First-principles data

compound; space group; functional; direct-transition absorption onset at α = 1 × 10⁴ cm⁻¹ [eV]; theoretical energy difference ΔE (absorption onset minus band gap) [eV]; direct-transition absorption onset at α = 10 × 10⁴ cm⁻¹ [eV]; coefficient of direct absorption for 589 nm light [per μm]; ideal solar cell efficiency for a 0.5 μm thick absorber with direct absorption only [%]
TlZnInBr4; P21/m; r2SCAN+rVV10 shifted to the HSE06 gap; 3.82; 0.17; 4.13; 0.00; 0.3
C12H22O4Pb; P-1; r2SCAN shifted to the HSE06 gap + SOC; 5.37; 0.07; 5.54; 0.00; 0.0
NbYO4; C2/m; r2SCAN shifted to the HSE06 gap; 5.44; 0.57; 5.49; 0.00; 0.0
KNaCmNbO5; P4/nmm; r2SCAN shifted to the HSE06 gap; 5.06; 0.87; 5.45; 0.00; 0.0
GaPdLiF6; P-31c; r2SCAN shifted to the HSE06 gap; 4.40; 0.01; 4.40; 0.00; 0.0
C5H9GdN2O8; C2221; r2SCAN+rVV10 shifted to the HSE06 gap; 6.47; 0.08; 6.70; 0.00; 0.0
ordered CsI0.25Cl0.75; Cmmm; r2SCAN+rVV10 shifted to the HSE06 gap; 5.46; 0.21; 5.97; 0.00; 0.0
CeH2I3; P-1; r2SCAN+rVV10 shifted to the HSE06 gap; 2.87; 0.09; 4.73; 0.00; 3.7
Ba4SnF10; I4/m; r2SCAN shifted to the HSE06 gap; 6.16; 0.16; 6.17; 0.00; 0.0
C8H6O5Zn; Pca21; r2SCAN+rVV10 shifted to the HSE06 gap; 4.66; 0.00; 4.77; 0.00; 0.0
HgRb2I2F2; I4/mmm; r2SCAN+rVV10 shifted to the HSE06 gap; 3.31; 0.23; 4.04; 0.00; 1.9
C14H9Cl3N2OS; P-1; r2SCAN+rVV10 shifted to the HSE06 gap; 4.11; 0.05; 4.18; 0.00; 0.0
UCa2Rb2O6; C2/m; r2SCAN shifted to the HSE06 gap + SOC; 4.24; 0.36; 5.42; 0.00; 0.0
MnZnF5; C2/c; r2SCAN+U shifted to the HSE06 gap; 4.02; 0.16; 5.36; 0.00; 0.0
KLiS; P4/nmm; r2SCAN shifted to the HSE06 gap; 4.23; 0.06; 4.87; 0.00; 0.0
Rb3Ce(AsO4)2; P-3m1; r2SCAN+U shifted to the HSE06 gap; 5.31; 1.52; 7.40; 0.00; 0.0
Mn2AgNaCl6; R3; r2SCAN+U shifted to the HSE06 gap; 5.19; 0.43; 5.49; 0.00; 0.0
VBaKO4; Pnma; r2SCAN shifted to the HSE06 gap; 5.65; 0.01; 5.73; 0.00; 0.0
CrAlNiO4; P4122; r2SCAN+U shifted to the HSE06 gap; 5.08; 0.13; 5.32; 0.00; 0.0
Tl4RbCl5; Immm; r2SCAN+rVV10 shifted to the HSE06 gap; 3.51; 0.04; 4.15; 0.00; 1.2
Na2Mo4O13; P-1; r2SCAN shifted to the HSE06 gap; 4.09; 0.73; 4.27; 0.00; 0.1
AgB3O5; Pna21; r2SCAN shifted to the HSE06 gap; 4.34; 0.33; 5.94; 0.00; 0.0
TiZnAs2O6; Pm; r2SCAN shifted to the HSE06 gap; 4.21; 0.14; 4.24; 0.00; 0.0
AmLaRa2O6; I4/m; r2SCAN shifted to the HSE06 gap; 3.40; 0.12; 4.26; 0.00; 0.8